Relaxed structures from a DFT study of a free-standing 0.63 nm diameter [110] nanowire of Ru2Al3 (I4/mmm); 10 atoms per repeat

They can include metastable forms, forms that only their symmetry keeps from distorting, and reference structures, such as a clean host or a free molecule. Many lattices were held, and may come from another functional.

A wire (6 Al and 4 Ru atoms), relaxed in PBEsol:
10
Lattice="4.3502 0 0 0 17 0 0 -8.5 14.7224" pbc="T F F"
Al 0.037 3.212 4.729
Al 2.155 5.324 4.744
Ru 2.214 3.222 5.932
Ru 4.329 5.297 5.947
Al 0.029 3.142 7.357
Al 2.164 5.358 7.372
Ru 2.214 3.186 8.765
Ru 4.33 5.295 8.779
Al 0.036 3.207 9.986
Al 2.157 5.257 10.001

A wire (6 Al and 4 Ru atoms), relaxed in PBEsol:
10
Lattice="4.3502 0 0 0 17 0 0 -8.5 14.7224" pbc="T F F"
Al 0 3.215 4.728
Al 2.175 5.285 4.728
Ru 2.175 3.201 5.941
Ru 0 5.299 5.941
Al 0 3.15 7.361
Al 2.175 5.35 7.361
Ru 2.175 3.201 8.782
Ru 0 5.299 8.782
Al 0 3.215 9.995
Al 2.175 5.285 9.995

A wire (6 Al and 4 Ru atoms), relaxed in r2SCAN:
10
Lattice="4.3502 0 0 0 17 0 0 -8.5 14.7224" pbc="T F F"
Al 0 3.234 4.712
Al 2.175 5.266 4.712
Ru 2.175 3.184 5.905
Ru 0 5.316 5.905
Al 0 3.198 7.361
Al 2.175 5.302 7.361
Ru 2.175 3.184 8.818
Ru 0 5.315 8.818
Al 0 3.234 10.01
Al 2.175 5.266 10.01

A wire (6 Al and 4 Ru atoms, net moment 1.9 μB), relaxed in r2SCAN:
10
Lattice="4.3502 0 0 0 17 0 0 -8.5 14.7224" pbc="T F F"
Al 0 3.247 4.705
Al 2.175 5.254 4.705
Ru 2.175 3.174 5.909
Ru 0 5.326 5.91
Al 0 3.213 7.361
Al 2.175 5.287 7.361
Ru 2.175 3.174 8.813
Ru 0 5.326 8.813
Al 0 3.246 10.017
Al 2.175 5.253 10.017
